Computed values

We ran GGA-PBEsol on AgCu<sub>3</sub>In<sub>2</sub> [Amm2, orthorhombic] (ε<sub>biax</sub> = -1.2% in the (001) plane) (remark: doubtful) and found that its energy relative to the unstrained cell is 1.693 meV/atom.
When ScCu2InO4 [C2/m] (+3.6% biaxial strain in the (100) plane, other dimensions held) is calculated with PBE+U, the energy relative to the unstrained cell is 25.32 meV/atom and the mean in-plane stress, positive in tension is 7.540 GPa.
We ran GGA-PBEsol on InN<sub>6</sub>Sc<sub>4</sub>Y [Cm, monoclinic] (ε<sub>biax</sub> = +2% in the (100) plane) and found that its energy relative to the unstrained cell is 10.30 meV/atom and its mean in-plane stress, positive in tension is 6.736 GPa.
We ran PET-OMAD-S (machine-learned potential) on AsIn<sub>2</sub>P [P-4m2, tetragonal] (biaxially strained by +2% in the (110) plane, cell otherwise fixed) and found that its energy relative to the unstrained cell is 8.123 meV/atom and its mean in-plane stress, positive in tension is 2.337 GPa.
When Al<sub>3</sub>O<sub>6</sub>Sc [R3, rhombohedral] (ε<sub>biax</sub> = -0.5% in the (0001) plane) is calculated with MACE-MPA-0 (machine-learned potential), the energy relative to the unstrained cell is 0.700 meV/atom and the mean in-plane stress, positive in tension is -2.414 GPa.
We ran GGA-PBEsol on In3AlGaAs5 [Cm] (-1% uniaxial strain along [010]) and found that its energy relative to the unstrained cell is 0.691 meV/atom and its uniaxial stress, positive in tension is -0.860 GPa.
We ran CHGNet 0.3.0 (machine-learned potential) on Nb2Mo5 [Fmmm] (+1% uniaxial strain along [100]) and found that its energy relative to the unstrained cell is 0.592 meV/atom and its uniaxial stress, positive in tension is 1.131 GPa.
We ran GGA-PBE on GaN<sub>6</sub>Sc<sub>5</sub> [C2/m, monoclinic] (sheared by +3% between the [001] and [010] axes) and found that its energy relative to the unstrained cell is 3.434 meV/atom and its shear stress is 3.257 GPa.
When CdCr<sub>6</sub>Ge [Pm-3, cubic] (ε<sub>biax</sub> = -0.8% in the (001) plane) is calculated with MACE-MPA-0 (machine-learned potential), the energy relative to the unstrained cell is 1.619 meV/atom and the mean in-plane stress, positive in tension is -2.607 GPa.
When rock-salt calcium sulfide [Fm-3m, cubic] (under uniaxial strain of -1% in the [001] direction) is calculated with GGA-PBEsol (remark: doubtful: it includes the strain energy of another functional's geometry), the energy relative to the unstrained cell is -1.635 meV/atom.
We ran PET-OMat-S (machine-learned potential) on AlCu<sub>2</sub>Ni [Cmmm, orthorhombic] (ε<sub>biax</sub> = -1.5% in the (010) plane) and found that its energy relative to the unstrained cell is 1.198 meV/atom and its mean in-plane stress, positive in tension is -1.133 GPa.
When polar orthorhombic zirconia (+2.4% strain along [100], no Poisson relaxation) is calculated with DFT-LDA, the energy relative to the unstrained cell is 7.076 meV/atom and the uniaxial stress, positive in tension is 8.766 GPa.